GaN4Sc2Y (space group R3m, no. 160), lattice fixed to that of Sc2InGaN4 by DFT-r2SCAN -> mean nearest-neighbour (NN) spacing 2.213 Å, mean bond length between the Y site and its 6 nearest neighbours 2.328 Å
CNVW (space group Pm, no. 6), lattice fixed to that of TaWCN by DFT-PBEsol -> mean nearest-neighbour (NN) spacing 2.192 Å, mean bond length between the V site and its 6 nearest neighbours 2.201 Å
AgPdSc (space group Cmcm, no. 63), +4.5% [010]/[100] shear strain by DFT-r2SCAN -> mean nearest-neighbour (NN) spacing 2.779 Å, shortest Ag–neighbor distance in the first coordination shell 2.794 Å, longest center-to-vertex distance in the Ag coordination polyhedron 3.503 Å
CrCdAlF6 (space group P312), on the lattice of CrCdInF6 by DFT-HSE06 -> mean nearest-neighbour (NN) spacing 2.058 Å
ordered Ba0.25Sr0.5Ca0.25Se (space group P2/m, no. 10), under uniaxial strain of -3% in the [100] direction, other dimensions fixed by DFT-HSE06 -> mean nearest-neighbour (NN) spacing 3.055 Å, shortest Sr–neighbor distance in the first coordination shell 3.026 Å, longest center-to-vertex distance in the Sr coordination polyhedron 3.182 Å
Au2CuTa4 (space group Cmmm, no. 65), lattice fixed to that of Ta4CuNi2 by DFT-r2SCAN -> mean nearest-neighbour (NN) spacing 2.503 Å, mean bond length between the Au site and its 12 nearest neighbours 2.698 Å
YZn (space group Pm-3m, no. 221), lattice fixed to that of MgY by DFT-PBEsol -> mean nearest-neighbour (NN) spacing 3.255 Å, mean bond length between the Zn site and its 8 nearest neighbours 3.255 Å
SSeZr (space group P3m1, no. 156), under biaxial strain of +3% in the (0001) plane, other dimensions fixed by r2SCAN+D3(BJ) -> mean nearest-neighbour (NN) spacing 2.630 Å, shortest Zr–neighbor distance in the first coordination shell 2.586 Å, longest center-to-vertex distance in the Zr coordination polyhedron 2.719 Å
Ag2CdGeS2Se2 (space group Fmm2, no. 42), lattice fixed to that of Ag2CdSiS2Se2 by DFT-HSE06 -> mean nearest-neighbour (NN) spacing 2.373 Å, mean bond length between the Ge site and its 4 nearest neighbours 2.289 Å
FNa3Te (space group Pm-3m, no. 221), under biaxial strain of -2.4% in the (001) plane, other dimensions fixed by DFT-HSE06 -> mean nearest-neighbour (NN) spacing 2.488 Å, shortest Te–neighbor distance in the first coordination shell 3.234 Å, longest center-to-vertex distance in the Te coordination polyhedron 3.274 Å
CrPd3 (space group Pm-3m), on the lattice of CrRh3 by DFT-r2SCAN -> mean nearest-neighbour (NN) spacing 2.676 Å, mean bond length between the Pd site and its 12 nearest neighbours 2.676 Å
F6SeSr (space group C2/m, no. 12) by DFT-PBEsol -> mean nearest-neighbour (NN) spacing 1.999 Å, b 6.129 Å, interaxial angle β in the conventional cell 125.1 °, mean bond length between the Se site and its 6 nearest neighbours 1.941 Å
F6GaV (space group R-3, no. 148), under biaxial strain of +2.25% in the (0001) plane, other dimensions fixed by DFT-HSE06 -> mean nearest-neighbour (NN) spacing 1.901 Å, shortest F–neighbor distance in the first coordination shell 1.895 Å, longest center-to-vertex distance in the F coordination polyhedron 1.943 Å
F5Fr2Rh (space group P4/mmm, no. 123), under biaxial strain of -3% in the (001) plane, other dimensions fixed by DFT-r2SCAN -> mean nearest-neighbour (NN) spacing 2.264 Å, shortest Rh–neighbor distance in the first coordination shell 1.976 Å, longest center-to-vertex distance in the Rh coordination polyhedron 2.031 Å
ScZrCoZn (space group P4mm), +3% shear strain between [001] and [100] by DFT-r2SCAN -> mean nearest-neighbour (NN) spacing 2.761 Å, shortest Zn–neighbor distance in the first coordination shell 2.844 Å, longest center-to-vertex distance in the Zn coordination polyhedron 3.314 Å
CaHMgP (space group R-3m, no. 166), under biaxial strain of +2% in the (11-20) plane, other dimensions fixed by DFT-HSE06 -> mean nearest-neighbour (NN) spacing 2.284 Å, shortest P–neighbor distance in the first coordination shell 2.535 Å, longest center-to-vertex distance in the P coordination polyhedron 2.548 Å